First-principles data

formula  space group  system  functional  remark  result
manganese selenide  P63/mmc  spins parallel  r2SCAN meta-GGA  doubtful: it relaxed to a cell whose proportions differ from the given one's by over 8%  largest spin moment on one atom 4.517 μB
Pb4PtS2Se3  R3m  -  vdW-DF-cx  -  density of states within about 0.2 eV of the Fermi level 0.354 states/eV per atom
CoNi4Ru2Si4  P3m1  -  r2SCAN meta-GGA  doubtful: it includes the strain energy of another functional's geometry  energy of formation -0.3 eV/atom
Na6CrFeSi2C2O14  Pm  +1.5% shear strain between [010] and [100]  PBEsol+DMFT  not the ground state  largest lasting moment of a d shell in the paramagnet 4.752 μB; largest instantaneous moment of a d shell 4.775 μB
C4H7BrINTe2  Cc  at 9 GPa  HSE06 hybrid DFT  -  lattice constant a 15.80 Å; lattice constant b 5.716 Å; lattice constant c 11.44 Å; density 4.574 g/cm³; mean distance to the nearest neighbour 1.433 Å; shortest distance from I to its first shell of neighbours 2.665 Å
Fe2Co4AlZn  P4/nmm  -  SevenNet-l3i5 (machine-learned potential)  -  elastic constant C44 102.9 GPa; Poisson's ratio (Hill average) 0.368; longitudinal speed of sound in a polycrystal 5.557 km/s; transverse speed of sound in a polycrystal 2.536 km/s; elastic Debye temperature 374.2 K
copper(II) tantalate  P-421m  -  TPSSh  doubtful: it includes the strain energy of another functional's geometry  energy relative to the P42/mnm order 1.756 meV/atom
TaPd intermetallic  R-3m  -  DFT (PBEsol)  -  longitudinal speed of sound in a polycrystal 4.590 km/s; transverse speed of sound in a polycrystal 2.228 km/s; elastic Debye temperature 295.7 K
Y3CoO (yttrium cobalt oxide)  P4/mbm  -  PET-OMat-S (machine-learned potential)  -  elastic constant C44 41.87 GPa; Poisson's ratio (Hill average) 0.259; longitudinal speed of sound in a polycrystal 4.862 km/s; transverse speed of sound in a polycrystal 2.774 km/s; elastic Debye temperature 334.0 K
Ta4Ir5Bi5  I-4  on the lattice of Ta4Ir5Sb5  mBJ  -  theoretical smallest direct gap 1.434 eV
C4H12Cl2CoN20  P4nc  at 4 GPa  DD-RSH-CAM  -  largest spin moment on one atom 0.927 μB
Nb7W intermetallic  I4/mmm  -  DFT (PBEsol)  -  bulk modulus 197 GPa
Ta8AlP3 (tantalum aluminum phosphide)  P422  -  GAM  -  volume 15 Å³/atom
TlRhSe2 (thallium rhodium selenide)  R-3m  -  HSE06 hybrid DFT  -  theoretical band gap 0.0 eV
TaVSe4 (tantalum vanadium selenide)  P2/m  -  MS1  -  net moment 0.3 μB/atom
nickel(III) sulfide  R-3m  at 4.5 GPa  rev-vdW-DF2  -  volume 14 Å³/atom